1. w-AlN, nearest-neighbor Ti_Al–Zr_Al pair, charge +1, spin 1/2, about Cs symmetry, nucleus: Al with 4 N at 1.87 to 1.90 Å, 2.96 Å from the atom with the most spin, mean of 2 alike: DFT-HSE06 (remark: the isotropic part lacks core polarization) aluminum-27 A-tensor principal value closest to zero 2.77 MHz, intermediate-magnitude principal value of the ²⁷Al hyperfine tensor 3.06 MHz, principal ²⁷Al hyperfine coupling of largest magnitude 4.77 MHz